Calculated properties

## hydroxylated α-quartz SiO<sub>2</sub>(0001) (9.7 geminal silanols/nm²), ordered monolayer of the aminosilane C8H21NSi (O-H* + R-SiMe2(NMe2) → O-SiMe2R* + HNMe2, R = butyl), packing density 1.95 molecules/nm², 2 per supercell
rev-vdW-DF2 results
remark: this kind of calculation missed its lab check; such changes were mostly too negative
change in work function on coating (the step in the vacuum level, with no band bending): -0.85 eV

## clean Cu<sub>2</sub>O(111), ordered monolayer of the thiol C2H6S (R-SH → RS* + H*, R = ethyl, H* on a surface anion), packing density 3.23 molecules/nm², 1 per supercell
rev-vdW-DF2 results
remark: this kind of calculation missed its lab check; such changes were mostly too negative; a non-stoichiometric surface may be more stable; includes a rearrangement of the surface
change in work function on coating (the step in the vacuum level, with no band bending): -0.81 eV

## bare Ag(111) substrate, ordered monolayer of the thiol C10H5F17S (R-SH → RS* + ½ H2, R = 1H,1H,2H,2H-perfluorodecyl), packing density 3.47 molecules/nm², 1 per supercell
BEEF-vdW on rev-vdW-DF2 geometries results
remark: this kind of calculation missed its lab check; without the metal adatoms that real thiolates bind; such changes were mostly too negative
change in work function on coating: 1.23 eV

## bare α-Al2O3(0001), ordered monolayer of the phosphonic acid C4H11O3P (R-PO(OH)2 → RPO3H* + H*, R = butyl, H* on a surface anion), 5.11 molecules per nm², 1 per cell
r2SCAN+rVV10 on rev-vdW-DF2 geometries results
remark: this kind of calculation missed its lab check; such changes were mostly too negative; protons moved, so the layer isn't quite the equation's product; includes a rearrangement of the surface
change in work function on coating (the step in the vacuum level, with no band bending): -0.04 eV

## bare Cu(100) substrate, ordered monolayer of the amine C4H11N (R-NH2 → RNH2*, R = butyl), packing density 3.94 molecules/nm², 1 per supercell
r2SCAN+rVV10 on rev-vdW-DF2 geometries results
remark: this kind of calculation missed its lab check; such changes were mostly too negative
change in work function on coating: -2.46 eV

## bare Co(0001), ordered monolayer of the alkyne C6H10 (R-C≡CH → RCC* + ½ H2, R = butyl), 5.44 molecules per nm², 2 per cell
BEEF-vdW on rev-vdW-DF2 geometries results
remark: this kind of calculation missed its lab check; such changes were mostly too negative
change in work function on coating: -1.20 eV

## bare Ta(110) substrate, ordered monolayer of the phosphonic acid C4H11O3P (R-PO(OH)2 → RPO3H* + ½ H2, R = butyl), packing density 4.35 molecules/nm², 1 per supercell
optB88-vdW on rev-vdW-DF2 geometries results
remark: this kind of calculation missed its lab check; such changes were mostly too negative; noisy by about 0.05 eV
change in work function on coating: -2.45 eV

## Si(100)-(2×1), with one H on each dimer atom, ordered monolayer of the alkene C12H7F17 (Si-H* + R-CH=CH2 → Si-CH2CH2R*, R = 1H,1H,2H,2H-perfluorodecyl), 3.38 molecules per nm², 2 per cell
rev-vdW-DF2 results
remark: this kind of calculation missed its lab check; such changes were mostly too negative
change in work function on coating (the step in the vacuum level, with no band bending): 0.66 eV

## unmodified ZrO<sub>2</sub>(-111) in the monoclinic phase, ordered monolayer of the thiol C2H6S (R-SH → RS* + H*, R = ethyl, H* on a surface anion), packing density 4.51 molecules/nm², 2 per supercell
BEEF-vdW on rev-vdW-DF2 geometries results
remark: this kind of calculation missed its lab check; such changes were mostly too negative; protons moved, so the layer isn't quite the equation's product
change in work function on coating (the step in the vacuum level, with no band bending): -1.35 eV

## bare W(110), ordered monolayer of the phosphonic acid C6H7O3P (R-PO(OH)2 → RPO3* + H2, R = phenyl), 4.04 molecules per nm², 2 per cell
r2SCAN+rVV10 on rev-vdW-DF2 geometries results
remark: this kind of calculation missed its lab check; such changes were mostly too negative
change in work function on coating: -1.89 eV

## bare Mo(110), ordered monolayer of the alkyne C14H26 (R-C≡CH → RCC* + ½ H2, R = dodecyl), 3.58 molecules per nm², 1 per cell
r2SCAN+rVV10 on rev-vdW-DF2 geometries results
remark: this kind of calculation missed its lab check; such changes were mostly too negative
change in work function on coating: -0.89 eV

## bare Ru(0001) substrate, ordered monolayer of the sulfonic acid C8H18O3S (R-SO3H → RSO3* + ½ H2, R = octyl), packing density 3.17 molecules/nm², 1 per supercell
rev-vdW-DF2 results
remark: this kind of calculation missed its lab check; such changes were mostly too negative
change in work function on coating: -2.49 eV

## bare anatase TiO2(101), ordered monolayer of the carboxylic acid C11H5F17O2 (R-COOH → RCOO* + H*, R = 1H,1H,2H,2H-perfluorodecyl, H* on a surface anion), 2.07 molecules per nm², 2 per cell
rev-vdW-DF2 results
remark: this kind of calculation missed its lab check; such changes were mostly too negative
change in work function on coating (the step in the vacuum level, with no band bending): -0.46 eV

## bare monoclinic WO3(001), ordered monolayer of the amine C12H27N (R-NH2 → RNH2*, R = dodecyl), 3.69 molecules per nm², 2 per cell
optB88-vdW on rev-vdW-DF2 geometries results
remark: this kind of calculation missed its lab check; such changes were mostly too negative
change in work function on coating (the step in the vacuum level, with no band bending): -1.99 eV

## bare Au(111) substrate, ordered monolayer of the carboxylic acid C9H18O2 (R-COOH → RCOO* + ½ H2, R = octyl), packing density 5.49 molecules/nm², 2 per supercell
rev-vdW-DF2 results
remark: this kind of calculation missed its lab check; such changes were mostly too negative; without the herringbone reconstruction
change in work function on coating: -1.03 eV

## unmodified HfO<sub>2</sub>(-111) in the monoclinic phase, ordered monolayer of the phosphonic acid C11H26NO3P (R-PO(OH)2 → RPO3H* + H*, R = 11-aminoundecyl, H* on a surface anion), packing density 4.58 molecules/nm², 2 per supercell
optB88-vdW on rev-vdW-DF2 geometries results
remark: this kind of calculation missed its lab check; such changes were mostly too negative; a proton has passed between the heads, so the equation gives their average form
change in work function on coating (the step in the vacuum level, with no band bending): -1.84 eV